Computed values

- Sc3TiIn4 in P4/mmm: DFT-r2SCAN local magnetic moment on Ti -1.03 μ_B
- TiNiPdAu in I4̄m2: DFT-r2SCAN CIELAB lightness L* 81, CIE 1976 a* coordinate 0.00, yellowness (b*) -4, chroma (C*ab) 4